Computed values

Within HISS+SOC, a (11-20)-oriented surface of tungsten dinitride (P6₄22) (6.8 Å film) (remark: doubtful: so small a gap may close between the k-points) is found to have a calculated electronic band gap of 0.09 eV.

Within RS-DDH, Rb₂PdN₂O₄Cl₂ (Cmce) is found to have a calculated largest gap near E_F of 4.359 eV and a calculated energy gap between occupied and unoccupied states of 4.359 eV.

A Hf-for-Zr substitution (7-fold site) in Zr₃CoSi₃ (C2/m) (1 in 18) was studied in BLYP (remark: doubtful: it includes the strain energy of another functional's geometry), where its substitutional energy equals 0.29 eV.

Nb substituting for Cr in Cr3Si (Pm-3n) (1 in 24) was studied in DFT (r2SCAN), where its substitutional energy equals 0.35 eV.

Within r2SCAN+SOC, a Ti-for-Ta substitution (next to 6 Al and 6 Ta) in Ta₂Al (I4₁/amd) (1 in 16) (remark: doubtful: it includes the strain energy of another functional's geometry) is found to have a substitutional energy of -0.26 eV.

A neutral Zn-on-Cd antisite in Cd2Zn3SSe4 (C2) (40-atom cell) was studied in hybrid DFT (HSE06), where its average outward displacement of the defect's nearest neighbors equals -0.148 Å and its maximum host-atom displacement equals 0.156 Å.

Within MACE-MPA-0 (machine-learned potential), a neutral Sn-on-Pb antisite (site 3 of 6) in Pb6Sn2Se7Te (Pm) (32-atom cell, from the pure elements) is found to have a ΔE_f of 0.24 eV.

Within BLYP, IrCo₄Ag₃ (P3m1) is found to have a net magnetic moment μ of 0.88 μB per atom.

Within hybrid DFT (HSE06), sodium chromate (I-42m) is found to have a ΔH_f of -1.76 eV per atom. In experiments on Na2CrO4 (Cmcm), the formation enthalpy is -1342.2 kJ/mol (298 K).

Within DD-PBE0, KScSeS (C2/m) is found to have a calculated electronic band gap of 2.55 eV.

Within DFT (r2SCAN), a neutral Bi vacancy (6-fold site) in Bi₅S₈ (F-43m) (26-atom cell) is found to have an average outward displacement of the defect's nearest neighbors of 0.027 Å and a maximum host-atom displacement of 0.254 Å.

Within DFT-PBEsol, a (001)-oriented surface of Ti₃W (Cmcm) (4.4 Å film) is found to have a specific surface energy of 2.13 J/m^2.

Cs₂KCr₃Te₆ (C2/m) was studied in r2SCAN+rVV10 (remark: doubtful: it includes the strain energy of another functional's geometry), where its ΔH_f equals -0.78 eV per atom.

An In-for-W substitution in strontium tungstate (C2/c) (1 in 4) was studied in DFT (r2SCAN), where its a equals 7.799 Å, its b lattice parameter equals 11.90 Å, its lattice constant c equals 5.561 Å, its average distance from the dopant site to its 4 nearest neighbors equals 2.064 Å and its ΔV/V (per-atom volumes) equals 1.001 %.

Within PBEsol+DMFT, the (11-20) surface of MnFe2Ni (P-6m2) (6.1 Å film) is found to have a maximum long-time d-shell magnetic moment in the paramagnetic phase of 3.064 μB and a largest equal-time local magnetic moment of any d shell of 3.373 μB.

The (100) surface of CeAgAs2 (P4/nmm) (4.0 Å film) was studied in optPBE-vdW (remark: doubtful: it includes the strain energy of another functional's geometry), where its specific surface energy equals 1.09 J/m^2.

Within DFT (r2SCAN), a (10-10)-oriented surface of YCu₃Ga₂ (P6₃/mmc) (3.5 Å film) is found to have a mean NN distance of 2.485 Å, a film thickness measured between the outermost atomic centers of 2.162 Å and a min. internuclear distance of 2.384 Å.

Within DFT (r2SCAN), Nb₄PdPt₃Ge₄ (Pm) is found to have a transverse acoustic velocity v_T in polycrystalline form of 2.343 km/s and a Θ_D (elastic) of 311.6 K.

A 2D sheet of ScHfTe₄ (P2/m) (1 layer) was studied in vdW-DF-cx (remark: doubtful: it includes the strain energy of another functional's geometry), where its ΔH_f equals -0.81 eV per atom.

AuCu2Sn3 (R-3) was studied in optB88-vdW, where its density of states within about 0.4 eV of the Fermi energy equals 0.330 states/eV per atom.

Within OFR2, RuAl12 (Im-3) (remark: doubtful: it includes the strain energy of another functional's geometry) is found to have a ΔH_f of -0.18 eV per atom.

Mg₃Zn₂CdS₃Se₃ (Cm) was studied in DFT (r2SCAN), where its effective mass of electrons equals 0.20 m_e.

Within r2SCAN+SOC, a neutral Cu vacancy in Au5Ag2Cu (C2/m) (32-atom cell) is found to have a density of states within about 0.4 eV of the Fermi energy of 0.278 states/eV per atom.

SnSb₄Te₇ (P-3m1) was studied in hybrid DFT (HSE06), where its calculated largest gap near E_F equals 0.404 eV and its calculated energy gap between occupied and unoccupied states equals 0.404 eV.